Computed values

[r2SCAN+rVV10] γ-Bi₂MoO₆(100)/orthorhombic Bi₂TeO₆(010) interface, coincidence cell 2: work of separation = 1.87 J m-2, minimum distance across the interface d_min = 1.93 Å, interfacial dipole energy = -0.0273 eV
[r2SCAN with HSE06 band edges] CoSi₂ contact to Si(110), with interfacial As (remark: this method failed a lab check: a barrier's change on adding atoms): Schottky barrier height for electrons = 0.301 eV, Schottky barrier height for holes = 0.817 eV
[r2SCAN+rVV10 with HSE06 band edges] orthorhombic MoO₃(100)/tetragonal Cu₂WS₄(001): Ev(MoO₃) - Ev(Cu₂WS₄) = -2.14 eV, Ec(MoO₃) - Ec(Cu₂WS₄) = -1.23 eV
[r2SCAN+rVV10] monoclinic Ta₂Se₃(101̄)/cubic CaO(100) interface: minimum distance across the interface d_min = 2.96 Å, interfacial dipole energy = 0.774 eV